bare Cu(111), Br atom (bonded to 3 Cu of the surface) of reacted SiBr4 (split into Br3Si (on Cu) and Br (on Cu)), coverage 1.14 per nm² by r2SCAN on r2SCAN+rVV10 geometries (remark: other products may be lower) -> ground-state Bader charge of Br -0.44 e, Bader charge of Br with the core hole (hole charge included) 0.03 e, gain in QTAIM electron population of the adsorbate due to the core hole (exaggerates the charge transfer) 0.61
Ru in P63/mmc, Br migration by the interstitial mechanism, at the highest saddle for diffusion within the (001) plane, Br next to 7 Ru by r2SCAN meta-GGA -> QTAIM atomic charge q(Br) -0.27 e, V_Bader(Br) 12.5 Å3
hydroxylated α-Al2O3 (0001) facet with bridge-bonded OH at a surface concentration of 15.3/nm², Br atom (bonded to Sn; accepting an H bond from O; one of 4 alike) of intact adsorbed SnBr4, coverage = 0.73/nm2 by r2SCAN on r2SCAN+rVV10 geometries (remark: a bond of the surface opens; less sure, as electrons probably drifted into a level that the hole pulls down) -> Bader charge of Br with the core hole (hole charge included) 0.12 e, gain in QTAIM electron population of the adsorbate due to the core hole (exaggerates the charge transfer) 0.18